DFT results

When C1 Sn1 V2 in #166 is calculated with r2SCAN+SOC, the density of states within about 0.2 eV of the Fermi energy is 0.896 states/eV per atom and the average vF is 3.294 10⁵ m/s. We ran r2SCAN meta-GGA on AgCu2Ti in I-4m2 and found that its density of states within about 0.2 eV of the Fermi energy is 0.786 states/eV per atom, its average vF is 2.962 10⁵ m/s, its ħω_p (directional average) is 3.946 eV, its bare in-plane plasma frequency ωp,ab is 4.413 eV, its c-axis Drude plasma frequency is 2.788 eV and its ρ0λ averaged over transport directions is 11.38 10⁻¹⁶ Ω m². We ran WC on Ge2 Si3 Sn3 in #156 and found that its density of states within about 0.2 eV of the Fermi energy is 0.179 states/eV per atom. We ran r2SCAN+rVV10 on Ni1 Sb1 Sn1 in #216 and found that its density of states within about 0.2 eV of the Fermi energy is 0.566 states/eV per atom and its average vF is 7.186 10⁵ m/s. We ran DFT-LDA on Al2 Pt1 Rh1 in #47 and found that its density of states within about 0.2 eV of the Fermi energy is 0.275 states/eV per atom and its average vF is 7.772 10⁵ m/s. We ran r2SCAN+D3(BJ) on Ca1 In2 Mg4 Sn2 Sr1 in #38 and found that its density of states within about 0.2 eV of the Fermi energy is 0.247 states/eV per atom. When Ir1 Mg1 Sc2 in #225 is calculated with r2SCAN meta-GGA, the density of states within about 0.2 eV of the Fermi energy is 0.786 states/eV per atom, the average vF is 2.899 10⁵ m/s, the ħω_p (directional average) is 3.429 eV and the ρ0λ averaged over transport directions is 13.32 10⁻¹⁶ Ω m². When Cd5Zn in P-6m2 (on the lattice of Mg5Zn) is calculated with mBEEF, the density of states within about 0.2 eV of the Fermi energy is 0.335 states/eV per atom. When AgGa2Ge in P4/mmm is calculated with OFR2 (remark: doubtful: it relaxed to a cell whose proportions differ from the given one's by over 8%), the density of states within about 0.2 eV of the Fermi energy is 0.341 states/eV per atom and the average vF is 11.57 10⁵ m/s. When Si7 Sn3 in #119 (uniaxial [110] strain of +1.5%) is calculated with DFT (PBEsol) (remark: doubtful: the average over energy may be far from the value at the Fermi level itself, and can even change the other way), the density of states within about 0.2 eV of the Fermi energy is 0.146 states/eV per atom. When Al2 Ni3 Ta1 in #123 (lattice parameters set to TaIr3Al2 values) is calculated with DFT-LDA, the density of states within about 0.2 eV of the Fermi energy is 0.794 states/eV per atom. We ran r2SCAN+SOC on N4 Ti4 Zr1 in #87 and found that its density of states within about 0.2 eV of the Fermi energy is 0.468 states/eV per atom. When B6 Sc2 Ti1 in #191 is calculated with r2SCAN+rVV10, the density of states within about 0.2 eV of the Fermi energy is 0.257 states/eV per atom. We ran r2SCAN+SOC on trigonal BaSi2 in #164 (under +5.4% shear between [0001] and [1-100]) and found that its density of states within about 0.2 eV of the Fermi energy is 0.285 states/eV per atom, its average vF is 5.671 10⁵ m/s, its E(ε) − E(0) is 11.56 meV atom⁻¹ and its shearing stress is 2.626 GPa. We ran r2SCAN+SOC on Cu3 Y2 Zn1 in #8 and found that its density of states within about 0.2 eV of the Fermi energy is 0.628 states/eV per atom. We ran HSE06 hybrid DFT on Cu1 In4 Ni1 in #123 (lattice parameters set to NiAgIn4 values) and found that its density of states within about 0.2 eV of the Fermi energy is 0.317 states/eV per atom. When CaRhN in P4/mmm is calculated with HSE06 hybrid DFT, the density of states within about 0.2 eV of the Fermi energy is 0.297 states/eV per atom and the average vF is 9.101 10⁵ m/s. We ran PBEsol+SOC on Nb2 Pt1 Ti1 in #131 and found that its density of states within about 0.2 eV of the Fermi energy is 0.759 states/eV per atom. We ran HSE06 hybrid DFT on Cd1 P1 Pt5 in #123 and found that its density of states within about 0.2 eV of the Fermi energy is 0.295 states/eV per atom. When Mg2 Ni1 Zn1 in #123 is calculated with HISS, the density of states within about 0.2 eV of the Fermi energy is 0.288 states/eV per atom. When Au2 Mg1 Ta1 in #47 is calculated with r2SCAN meta-GGA, the density of states within about 0.2 eV of the Fermi energy is 0.551 states/eV per atom, the average vF is 6.781 10⁵ m/s, the Voigt–Reuss–Hill shear modulus is 50.66 GPa, the isotropic Young's modulus in the Voigt–Reuss–Hill (VRH) scheme is 135.2 GPa, the VRH Poisson's ratio is 0.334 and the speed of sound (longitudinal, polycrystalline) is 3.763 km/s. When NbPtSi in P63mc (on the lattice of HfPtSi) is calculated with HSE06 hybrid DFT, the density of states within about 0.2 eV of the Fermi energy is 0.793 states/eV per atom. When Mg3 S4 Sn1 in #123 is calculated with r2SCAN-L, the density of states within about 0.2 eV of the Fermi energy is 0.019 states/eV per atom. We ran HISS+SOC on Cu1 Sn1 Y1 in #186 and found that its density of states within about 0.2 eV of the Fermi energy is 0.100 states/eV per atom.